Computed values

| compound | symmetry | system | theory | theoretical Eg [eV] | expt. |
|---|---|---|---|---|---|
| ordered Sn₁.₅GeSi₀.₅N₄ | R3m | - | HSE | 1.95 | - |
| carbon dioxide | Pbcn | - | r²SCAN0 | 9.47 | - |
| MgAgInSe₂S | P1 | - | HSE12s | 1.25 | - |
| massicot (lead monoxide) | - | - | DD-RSH-CAM | 3.26 | band gap = 2.67 eV (orthorhombic, 300 K, indirect) |
| Li2SrGeSe4 | I-42m | at 1.5 GPa | r²SCAN | 1.64 | - |
| ordered GaTe₀.₁₂₅Se₀.₅S₀.₃₇₅ | P3m1 | -2.4% equibiaxial strain in (0001) | GW (G₀W₀@r²SCAN) | 1.06 | - |
| Ag₃AlGa₂S₆ | P31c | under uniaxial strain of +0.8% in the [112̄0] direction | HSE | 2.05 | - |
| matlockite-type gadolinium oxychloride | - | under uniaxial strain of +3% in the [001] direction | HSE | 5.98 | - |
| ordered ZnSiP₀.₅SbAs₀.₅ | P1 | ordered P1 structure with 67% unlike-atom pairs | HSE12 | 1.73 | - |
| Fe₁₄CoGa | Cmmm | - | optPBE-vdW | 0.00 | - |
| LiZn2AlSe4 | I-4 | on the lattice of LiCd2AlSe4 | GGA-PBEsol | 1.48 | - |
| VMnFeSn | F-43m | - | DFT-LDA | 0.00 | - |